First-principles data

| Compound | Case | Theory | Remark | C-F bond length (min) [Å] | Longest C–F bond [Å] | Length of the C-Si bond to the substrate [Å] | Height relative to the topmost heavy atom of the surface before adsorption [Å] |
|---|---|---|---|---|---|---|---|
| NiSi(010) (clean surface, Pnma indexing, b = shortest axis) | C atom (bonded to 3 F, and to Si of the surface) of intact adsorbed CF3, surface coverage 0.89 nm⁻² | r2SCAN+rVV10 | the thin slab distorts; the surface is metastable, as it has a lower form; at best metastable, as a reacted form is lower | 1.35 | 1.36 | 1.96 | 1.9 |